First-principles data

zircon-type scandium arsenate in I41/amd, tetragonal / GGA-PBE / volume: 11.9 Å³/atom
Bi3TaO7 in P-1, triclinic / r²SCAN / density: 9.30 g/cm³ / energy above competing phases: -3 meV/atom / cohesive energy: 5.07 eV/atom; vs measured: Bi3TaO7 (phase not stated): density 9.327 g/cm³ (from XRD lattice parameters)
sulfuric acid monohydrate in P-1, triclinic / r²SCAN / energy of formation: -1.17 eV/atom
YbOsB4 in Cmmm, orthorhombic / r²SCAN / density: 11.28 g/cm³ / energy above competing phases: -34 meV/atom / cohesive energy: 6.39 eV/atom / states at Fermi level: 0.41 per eV per atom
Ca4MnO5 in Pmmn / r²SCAN+U / volume: 13.2 Å³/atom
VRh in P4/mmm / r²SCAN / density: 9.53 g/cm³ / energy above competing phases: 43 meV/atom / cohesive energy: 5.46 eV/atom / states at Fermi level: 1.04 per eV per atom
ErAgF4 in P4/mmm, tetragonal / r²SCAN / energy of formation: -3.37 eV/atom
MgTiN2 in R-3m, rhombohedral / rev-vdW-DF2 / density: 4.25 g/cm³ / energy above competing phases: -98 meV/atom
YCuOSe in P4/nmm, tetragonal / HSE / calculated least direct gap: 2.51 eV; vs measured: optical gap 2.58 eV (polycrystal, bulk sample)
Tl2GeF6 in P-3m1 / PBE0 / volume: 17.1 Å³/atom
CsFeSnS3 in Fmm2, orthorhombic / HSE / band gap by HSE06: 1.08 eV
Li2BeTiO4 in I-4 / r²SCAN / net moment: 0.00 μB/atom
NdMnO3 in Pnma, double counting: following, kelvin: 600 / PBEsol+DMFT at 600 K (remark: 4f levels left out) / magnetic ions' share of the states at the poorer edge of the gap by DMFT, taken as 0 if there is no gap or a wide band sets it: 0.0 %
U2IrC2 in I4/mmm, tetragonal / GGA-PBE / energy of formation: -0.34 eV/atom
cesium hexafluoroarsenate in R-3, rhombohedral / r²SCAN / net moment: 0.00 μB/atom
GaAlO3 in R3c / GGA-PBE / density: 5.13 g/cm³ / energy above competing phases: 21 meV/atom / cohesive energy: 5.47 eV/atom